Cu<sub>3</sub>PO<sub>4</sub> (space group No. 15); r²SCAN; volume per atom 11.5 Å³/atom
cubic perovskite SrFeO<sub>3</sub> (space group No. 221); r2SCAN+U; volume per atom 11.4 Å³/atom
LaTh<sub>3</sub>N<sub>5</sub> (space group No. 8); r²SCAN; volume per atom 19.1 Å³/atom
OsZn<sub>4</sub> (space group No. 164); GGA-PBEsol; volume per atom 13.8 Å³/atom
YScCu2 (space group Fm-3m); GGA-PBE; volume per atom 19.2 Å³/atom
KLaHfO4 (space group P-421m); r²SCAN; volume per atom 15.8 Å³/atom
Cs<sub>4</sub>LiAlO<sub>4</sub> (space group No. 82); GGA-PBE; volume per atom 29.1 Å³/atom
NaNbO(SeO3)2 (space group Cmc21); r2SCAN+rVV10; volume per atom 13.7 Å³/atom
LiLaSiSe4 (space group Ama2); r2SCAN+rVV10; volume per atom 24.9 Å³/atom
In<sub>2</sub>Hf<sub>4</sub>N<sub>3</sub> (space group No. 164); r²SCAN; volume per atom 15.3 Å³/atom
LaNi2Cu3 (space group P6/mmm); r²SCAN; volume per atom 14.7 Å³/atom
ZrNbSnSb (space group P21); r²SCAN; volume per atom 21.5 Å³/atom
KSi3P3 (space group Cmc21), no spin; r2SCAN+rVV10; volume per atom 23.5 Å³/atom
MgRhIn<sub>2</sub> (space group No. 225); BEEF-vdW; volume per atom 19.3 Å³/atom
NbVO<sub>2</sub>F<sub>6</sub> (space group No. 38); r2SCAN+rVV10; volume per atom 12.4 Å³/atom
CsTlO (space group No. 12); r2SCAN+rVV10; volume per atom 27.4 Å³/atom